SrPdAu4 in P-6m2, neutral Au vacancy (6-fold site), 36-atom cell, from the pure elements; r²SCAN+rVV10; formation energy E$_f$: 0.76 eV
Ta4NbMo3 in Pmmm, neutral He interstitial, 32-atom cell, from the pure elements; PBEsol; formation energy E$_f$: 3.68 eV